Computed values

1. Co2Ni4Pt3 in C2/m: EAM (force field) shear modulus (Hill average) 57.98 GPa, Young's modulus (Hill average) 157.6 GPa, highest zone-centre vibration of the computed cell 279.4 cm⁻¹, energy of mixing from Ni2Pt and Co2Pt in the P-3m1 structure 1.224 meV/atom, Poisson's ratio (Hill average) 0.359, longitudinal speed of sound in a polycrystal 4.299 km/s
2. Ni2PdSn in P4/mmm: PET-OMAD-S (machine-learned potential) volume 13.6 Å³ per atom
3. Au2SbTe in Amm2: HSE06 hybrid DFT computed band gap 0.00 eV
4. rock-salt SrO in Fm-3m, at 8 GPa: DFT (PBEsol) (remark: doubtful) hole mass (harmonic mean over directions) 0.778 m_e
5. SrSeO4 in I41/a: r2SCAN meta-GGA lowest optical phonon at the zone centre (negative if imaginary) 105.2 cm⁻¹, mean electronic relative permittivity 2.957, long-wavelength refractive index (mean over directions) 1.720, birefringence (extraordinary less ordinary index) -0.014
6. MgCu3 in I4/mmm: DFT (PBEsol) resistivity from phonons at 300 K (in the basal plane) 3.348 μΩ cm, resistivity from phonons at 300 K (along c) 3.215 μΩ cm, electron-phonon coupling constant λ 0.195, electrons' mean free path at 300 K 23.20 nm
7. NbPd2 in Cmcm, at the lattice parameters of NbNi2: DFT (PBEsol) resistivity at 300 K 17.5 μΩ cm
8. YHgO6I in P312: r2SCAN meta-GGA (remark: without LO-TO splitting) top optical phonon 717 cm⁻¹
9. RbScO2 in I-42d: SCAN (remark: doubtful: it includes the strain energy of another functional's geometry) energy of formation -2.97 eV per atom
10. Cs2LiMoF6 in Fm-3m: Hartree-Fock lowest optical phonon at the zone centre (negative if imaginary) -141.3 cm⁻¹
11. ordered MgS0.6Se0.4 in Cm: r2SCAN meta-GGA computed band gap 3.53 eV
12. VMo3Cu4Al4 in I4mm: r2SCAN meta-GGA density 6.994 g/cm³, mean distance to the nearest neighbour 2.552 Å, lattice constant a 4.431 Å, lattice constant c 16.95 Å, mean distance from V to its 14 nearest neighbours 2.825 Å, mean distance from Mo to its 14 nearest neighbours 2.827 Å
13. MgRh2In in P4/mmm: HSE06 hybrid DFT energy of formation -0.74 eV per atom
14. In2GaP2Sb in P3m1: DFT (PBEsol) elastic Debye temperature 257.7 K
15. TiMnCoSn in F-43m: HISS bulk modulus 211 GPa
16. Zn2Si in P-3m1, on the lattice of Zn2Ga: WC density of states within about 0.2 eV of the Fermi level 0.327 states/eV per atom, mean Fermi velocity 11.71 10⁵ m/s